First-principles data

Calculations on alpha-zirconium monosilicide(001) (Pnma, orthorhombic) (5.3 Å thick) with LDA (VWN) (remark: doubtful: it includes the strain energy of another functional's geometry) yield a surface energy of 2.6 J/m2.
Calculations on SnGe2SeTe2(010) (Cm, monoclinic) (10.4 Å thick) with r²SCAN (remark: doubtful: it includes the strain energy of another functional's geometry) yield a surface energy of 0.3 J/m2.
With PBE, we obtain for LaNiBN(100) (P4/nmm, tetragonal) (7.5 Å thick) a surface energy of 1.5 J/m2.
With PBEsol, we obtain for chalcopyrite copper indium telluride(110) (8.9 Å thick) (remark: doubtful: it includes the strain energy of another functional's geometry) a surface energy of 0.4 J/m2.
Experiment gives Ti (P63/mmc) a mean surface energy of 1.7 J/m². With RPBE, we obtain for the (0001) surface of α-Ti (P63/mmc) (13.9 Å film) (remark: doubtful: it includes the strain energy of another functional's geometry) a surface energy of 1.9 J/m2.
Calculations on Pb2SSe(100) (P4/nmm, tetragonal) (4.3 Å thick) with TPSS (remark: doubtful: it includes the strain energy of another functional's geometry) yield a surface energy of 0.2 J/m2.
With EAM (force field), we obtain for CoPt2Ni3(100) (C2/m, monoclinic) (12.8 Å thick) a surface energy of 2.5 J/m2.
Calculations on IrSbTe(010) (Pca2_1, orthorhombic) (12.8 Å thick) with MACE-MPA-0 (machine-learned potential) yield a surface energy of 0.7 J/m2.
Calculations on MnFeNi2(100) (I-4m2, tetragonal) (7.0 Å thick) with LDA (remark: not the ground state; doubtful: it includes the strain energy of another functional's geometry) yield a surface energy of 3.2 J/m2.
With EAM (force field), we obtain for the (010) surface of TaW (Cmmm) (6.9 Å film) a surface energy of 2.3 J/m2.
Calculations on MoNi4(110) (I4/m, tetragonal) (4.1 Å thick) with vdW-DF2 yield a surface energy of 2.1 J/m2.
Calculations on TiTaCAl(11-20) (R3m, rhombohedral) (4.6 Å thick) with optB88-vdW (remark: doubtful: it includes the strain energy of another functional's geometry) yield a surface energy of 2.6 J/m2.
With PBEsol, we obtain for orthorhombic nickel germanide(100) (10.7 Å thick) a surface energy of 2.1 J/m2.
Calculations on HZO(001) (P2_1, monoclinic) (5.3 Å thick) with PBEsol (remark: doubtful: it includes the strain energy of another functional's geometry) yield a surface energy of 2.6 J/m2.
Calculations on L12 Fe3Ni(111) (6.0 Å thick) with PBEsol yield a surface energy of 2.6 J/m2.
Calculations on NiCuAl(010) (Cm, monoclinic) (4.1 Å thick) with EAM (force field) yield a surface energy of 1.7 J/m2.